We ran r²SCAN on r²SCAN+rVV10 geometries on N in place of O at the 180° domain wall on (010) in polar orthorhombic (Pca21) ZrO2 (with the tetragonal pattern kept and the polar layers in register, charge -1, defect at (0.25, 0.75, 0.25) of the non-polar parent's cell, 3-fold O site, one defect per 54 Å² of wall, wall moving with oxygen staying in its cation tetrahedron) (remark: not checked against measurements; the wall slides freely from some places; uncorrected for its images' field, which can attract the wall) and found that its overall activation energy for the domain wall to cross the defect, easier direction is 0.411 eV and its ΔE_barrier for the DW to pass the defect, overall, harder direction is 0.421 eV. When paired Mg_Zn and V_O at the 180° DW on (21-30) in wz-ZnO (IDB* wall with one kink per 2.5 unit cells, moving by kink propagation, q = 0, defect sites (0.333, 0.667, 0) and (-0.333, 0.333, 0) in the non-polar parent cell, wall area per defect 89 Å²) is calculated with PBEsol on r²SCAN+rVV10 geometries (remark: not checked against measurements), the overall activation energy for the domain wall to cross the defect, easier direction is 0.653 eV, the ΔE_barrier for the DW to pass the defect, overall, harder direction is 0.653 eV and the intrinsic domain-wall motion barrier (no defect) for the same wall area is 0.482 eV. When Y in place of Hf at the 180° domain wall on (010) in polar orthorhombic (Pca21) Hf0.5Zr0.5O2 (with the tetragonal pattern kept and the polar layers in register, cations ordered in planes that alternate along c, at -1% biaxial strain across the polar axis, charge -1, defect at (0, 0, 0) of the non-polar parent's cell, one defect per 53 Å² of wall, wall moving with oxygen staying in its cation tetrahedron) is calculated with r²SCAN on r²SCAN+rVV10 geometries (remark: not checked against measurements; the wall slides freely from some places; uncorrected for its images' field, which can attract the wall), the overall activation energy for the domain wall to cross the defect, easier direction is 0.350 eV and the ΔE_barrier for the DW to pass the defect, overall, harder direction is 0.485 eV.